## tetragonal AuTiZr₂C (P4/mmm, tetragonal)
r2SCAN results
electronic density of states at the Fermi level N(EF): 0.41 per eV per atom